Compound, Case, Functional, Remark, "log10(k1/s⁻¹), forward step, T = 200 °C", "log10(k1/s⁻¹), forward step, T = 300 °C", "log10(k1/s⁻¹), forward step, T = 400 °C", "lg(k_rev/s⁻¹) at 300 °C, site-normalised, unit coverages"
the reaction HCOOH* → HCO* + OH* on Mo(110) precovered with 7.1 F per nm², 1.12 nm² cell, harmonic transition-state theory on RPBE//rev-vdW-DF2, "the layer rearranges into a higher form than its reference, and a lower one may exist; the barrier may be too high, as the path starts above the reactants' lowest state", 9.4, 10.1, 10.6, -0.4
dissociation of adsorbed cyclo[CCHCHCHCHCH] into cyclo[CCCHCHCHCH]* and H* on Ru(10-15), -, harmonic transition-state theory on optB88-vdW//rev-vdW-DF2, the same calculation in rev-vdW-DF2 missed its lab check on barriers, 6.0, 7.3, 8.2, 7.1